First-principles data

cubic Ba₂Au [Fd-3m] by DFT (PBEsol) -> Voigt-Reuss-Hill Poisson ratio ν_VRH 0.305, polycrystalline P-wave velocity 1.904 km s⁻¹, polycrystalline transverse sound velocity 1.007 km s⁻¹, θ_D from the mean sound velocity 92.66 K
Sr3PdSn3Bi2, (10-10) film, about 14 Å thick (on the ordered crystal's own axes), with Ca for the outermost Sr by r2SCAN meta-GGA -> WF 3.40 eV
orthorhombic YTaN₂O [Pnma] by r2SCAN meta-GGA -> cell volume per atom 12.2 A^3/atom
cubic HfZr₃Ti₄Mn₄Ru₄ [P-43m] by DFT (PBEsol) -> cell volume per atom 14.8 A^3/atom
Cd2SSe [Pmmn], (001) surface, 7.8 Å film by MS-PBEl -> E_vac − E_VBM 4.97 eV
Sc3Pt2Ga3, (10-10) film, about 12 Å thick (on the ordered crystal's own axes), with Ir for the outermost Pt by HISS -> WF 3.33 eV
tetragonal Ti₅AlPb₂(100) surface [I4/mcm], film thickness 10.6 Å by DFT (PBEsol) -> density of states within about 0.2 eV of the Fermi energy 1.321 states/eV per atom
tetragonal germanium phosphide(110) surface [I4mm], film thickness 5.0 Å by BEEF-vdW (remark: doubtful: it includes the strain energy of another functional's geometry) -> specific surface energy 0.43 J/m2
chalcopyrite cadmium silicon arsenide [I-42d] by SevenNet-l3i5 (machine-learned potential) -> incompressibility 57 GPa
tetragonal Hf₂MnAu₉ [P4/mmm] by r2SCAN meta-GGA -> cell volume per atom 18.1 A^3/atom
MgZrNi2 [Amm2], (010) surface, 10.1 Å film by DFT (PBEsol) -> specific surface energy 1.80 J/m2
tetragonal PdCoIn₄ [P4/mmm] by HSE12s -> density of states within about 0.4 eV of the Fermi energy 0.406 states/eV per atom